Calculated properties

CAM-B3LYP run on ZrSrGeO5 (space group C2/c), V_Sr (q = 0) defect, simulation box of 32 atoms (remark: doubtful) finished: theoretical widest band gap in the vicinity of the Fermi level = 5.157 eV
DFT-PBEsol run on SnBa2O4 (space group Ama2) finished: m_e* = 0.40 m0
DFT-PBEsol run on GaIn2Ba(010) surface (space group Amm2), 7.6 Å slab finished: theoretical band gap = 0.00 eV
PET-OMAD-S (machine-learned potential) run on InV4C2Sb (space group P-6m2) finished: formation energy per atom = -0.40 eV atom⁻¹